DFT results

1. trigonal Sn$_2$GeSeTe$_2$ (#156): PET-OMat-S (machine-learned potential) lowest q = 0 optical phonon frequency ν$_{opt}$ (minus sign if imaginary) 43.39 cm^-1
2. wurtzite GaAs, +3.6% strain applied along the [0001] axis: AM05 lowest q = 0 optical phonon frequency ν$_{opt}$ (minus sign if imaginary) 60.01 cm^-1
3. tetragonal ordered Sn$_{0.2}$Si$_{0.8}$C (#119), under biaxial strain of -0.75% in the (001) plane: DFT (PBE) lowest q = 0 optical phonon frequency ν$_{opt}$ (minus sign if imaginary) 138.2 cm^-1
4. AlTaO4 (P-4m2): SevenNet-0 (machine-learned potential) lowest q = 0 optical phonon frequency ν$_{opt}$ (minus sign if imaginary) -86.84 cm^-1
5. tetragonal RuCuAl$_2$ (#123): DFT (PBEsol) lowest q = 0 optical phonon frequency ν$_{opt}$ (minus sign if imaginary) 145.2 cm^-1
6. ZrSe$_2$, free-standing 2D crystal, +6% in-plane uniaxial strain perpendicular to the shortest lattice vector: GFN1-xTB (tight binding) lowest q = 0 optical phonon frequency ν$_{opt}$ (minus sign if imaginary) 76.20 cm^-1
7. Hf$_3$S$_5$Te, free-standing 2D crystal, in-plane ε$_{xx}$ = ε$_{yy}$ = +3%: DFT (PBE) lowest q = 0 optical phonon frequency ν$_{opt}$ (minus sign if imaginary) 51.36 cm^-1
8. tetragonal ordered Ta$_{0.5}$Nb$_{0.5}$Ru$_3$ (#123): DFT (PBEsol) lowest q = 0 optical phonon frequency ν$_{opt}$ (minus sign if imaginary) 112.2 cm^-1